DFT results

Formula  Space group  Theory  ΔH_f [eV atom⁻¹]
GaAl2P2As  Imm2  PET-OMAD-S (machine-learned potential)  -0.5
ordered Zr0.5Ti0.5Si  P21/m  PBEsol  -0.9